Computed values

Calculations on BaCu(PO4)Cl in P212121, orthorhombic with r2SCAN+U yield a nearest-neighbour P–O distance of 1.54 Å, a nearest-neighbour Cu–O distance of 1.96 Å, a nearest-neighbour Ba–O distance of 2.67 Å and a nearest-neighbour Cu–Cl distance of 2.68 Å.
Calculations on Ti2TaPt5 in Ibam with DFT (r2SCAN) yield a nearest-neighbour Ta–Pt distance of 2.66 Å and a nearest-neighbour Ti–Pt distance of 2.66 Å.
Calculations on Sc2IrZn in P4/mmm with DFT (r2SCAN) yield a nearest-neighbour Sc–Ir distance of 2.82 Å and a nearest-neighbour Sc–Zn distance of 2.82 Å.
With DFT (r2SCAN), we obtain for ordered Mg0.5Hg0.5S in P3m1, trigonal a nearest-neighbour Hg–S distance of 2.41 Å and a nearest-neighbour Mg–S distance of 2.49 Å.
Calculations on Rb2Hg2CdSe4 in C2/m, monoclinic with r2SCAN+rVV10 yield a nearest-neighbour Hg–Se distance of 2.62 Å, a nearest-neighbour Cd–Se distance of 2.80 Å and a nearest-neighbour Rb–Se distance of 3.47 Å.
Calculations on Nb2FeSi3 in P63/mmc, hexagonal with DFT (r2SCAN) yield a nearest-neighbour Fe–Si distance of 2.35 Å and a shortest Nb–Nb distance of 2.73 Å.
With DFT (r2SCAN), we obtain for RbNaCeF6 in P-31c, trigonal a nearest-neighbour Ce–F distance of 2.17 Å, a nearest-neighbour Na–F distance of 2.30 Å and a nearest-neighbour Rb–F distance of 2.84 Å.
Calculations on ordered Sr0.5Ca0.5Al in Amm2, orthorhombic with DFT (r2SCAN) yield a shortest Al–Al distance of 2.64 Å, a nearest-neighbour Ca–Al distance of 3.29 Å and a nearest-neighbour Sr–Al distance of 3.42 Å.
With r2SCAN+rVV10, we obtain for Tl3Ce3InS8 in R-3m a nearest-neighbour In–S distance of 2.69 Å, a nearest-neighbour Ce–S distance of 2.80 Å and a nearest-neighbour Tl–S distance of 3.21 Å.
Calculations on Rb3BiPu2O9 in C2, monoclinic with r2SCAN+U yield a nearest-neighbour Pu–O distance of 1.86 Å, a nearest-neighbour Bi–O distance of 2.10 Å and a nearest-neighbour Rb–O distance of 3.04 Å.
With DFT (r2SCAN), we obtain for Sc2Ti4N3S3 in C2/c a nearest-neighbour Ti–N distance of 2.13 Å, a nearest-neighbour Sc–N distance of 2.21 Å and a nearest-neighbour Ti–S distance of 2.55 Å.
Calculations on YAsO3 in P21/m, monoclinic with DFT (r2SCAN) yield a nearest-neighbour As–O distance of 1.76 Å and a nearest-neighbour Y–O distance of 2.37 Å.
Calculations on Y2Au2In3 in C2/m, monoclinic with DFT (r2SCAN) yield a nearest-neighbour Au–In distance of 2.79 Å and a nearest-neighbour Y–Au distance of 3.04 Å.
With r2SCAN+rVV10, we obtain for Ca2YbSb2 in P-3m1 a nearest-neighbour Ca–Sb distance of 3.06 Å and a nearest-neighbour Yb–Sb distance of 3.33 Å.
With DFT (r2SCAN), we obtain for Ta4Sb in I4/m, tetragonal a shortest Ta–Ta distance of 2.84 Å and a nearest-neighbour Ta–Sb distance of 2.95 Å.
With DFT (r2SCAN), we obtain for Cs2PbHgO4 in C2, monoclinic a nearest-neighbour Pb–O distance of 2.03 Å, a nearest-neighbour Hg–O distance of 2.05 Å and a nearest-neighbour Cs–O distance of 2.99 Å.
With r2SCAN+U, we obtain for Tl5Ce2F12 in C2/m, monoclinic a nearest-neighbour Ce–F distance of 2.26 Å and a nearest-neighbour Tl–F distance of 2.60 Å.
Calculations on V4CoRu5 in P4/mmm, tetragonal with DFT (r2SCAN) yield a nearest-neighbour V–Ru distance of 2.50 Å and a nearest-neighbour Co–Ru distance of 2.60 Å.
Calculations on La6BiAs2Te3 in C2/m, monoclinic with r2SCAN+rVV10 yield a nearest-neighbour La–As distance of 3.05 Å, a nearest-neighbour La–Te distance of 3.20 Å and a nearest-neighbour La–Bi distance of 3.21 Å.
Calculations on V12MnAl3 in Pmmm, orthorhombic with DFT (r2SCAN) yield a shortest V–V distance of 2.29 Å, a nearest-neighbour V–Mn distance of 2.60 Å and a nearest-neighbour V–Al distance of 2.66 Å.
Calculations on Au13In2 in P-1, triclinic with DFT (r2SCAN) yield a shortest Au–Au distance of 2.78 Å and a nearest-neighbour Au–In distance of 2.80 Å.
Calculations on Sr2LaPuO6 in P21/c with r2SCAN+U yield a nearest-neighbour Pu–O distance of 2.13 Å, a nearest-neighbour La–O distance of 2.38 Å and a nearest-neighbour Sr–O distance of 2.50 Å.
With r2SCAN+rVV10, we obtain for Fr3Ca2Cl7 in I4/mmm, tetragonal a nearest-neighbour Ca–Cl distance of 2.69 Å and a nearest-neighbour Fr–Cl distance of 3.50 Å.
With DFT (r2SCAN), we obtain for Ba2Ir2Al3 in C2/m, monoclinic a nearest-neighbour Ir–Al distance of 2.54 Å and a nearest-neighbour Ba–Ir distance of 3.17 Å.
With DFT (r2SCAN), we obtain for Ni3Ag5 in Cmmm, orthorhombic a nearest-neighbour Ni–Ag distance of 2.64 Å, a shortest Ni–Ni distance of 2.64 Å and a shortest Ag–Ag distance of 2.74 Å.
With DFT (r2SCAN), we obtain for CaCu2In9 in I41/amd a nearest-neighbour Cu–In distance of 2.63 Å and a nearest-neighbour Ca–In distance of 3.59 Å.
Calculations on CsBe2P3O10 in C2/c, monoclinic with DFT (r2SCAN) yield a nearest-neighbour P–O distance of 1.50 Å, a nearest-neighbour Be–O distance of 1.60 Å and a nearest-neighbour Cs–O distance of 3.14 Å.
With DFT (r2SCAN), we obtain for Ba2BiHfO6 in I4/m, tetragonal a nearest-neighbour Hf–O distance of 2.08 Å, a nearest-neighbour Bi–O distance of 2.23 Å and a nearest-neighbour Ba–O distance of 2.81 Å.
Calculations on Ba2Zn5In3 in P-4m2 with DFT (r2SCAN) yield a shortest Zn–Zn distance of 2.61 Å, a nearest-neighbour Zn–In distance of 2.75 Å, a shortest In–In distance of 2.90 Å and a nearest-neighbour Ba–Zn distance of 3.51 Å.
With DFT (r2SCAN), we obtain for Hf2Pd3Zn in P4mm, tetragonal a nearest-neighbour Hf–Pd distance of 2.72 Å and a nearest-neighbour Pd–Zn distance of 2.73 Å.
With r2SCAN+U, we obtain for LiCuMnCl4 in Imma a nearest-neighbour Cu–Cl distance of 2.29 Å, a nearest-neighbour Mn–Cl distance of 2.51 Å and a nearest-neighbour Li–Cl distance of 2.53 Å.
With DFT (r2SCAN), we obtain for CaZr2TeO8 in Cmmm, orthorhombic a nearest-neighbour Te–O distance of 1.92 Å, a nearest-neighbour Zr–O distance of 2.03 Å and a nearest-neighbour Ca–O distance of 2.21 Å.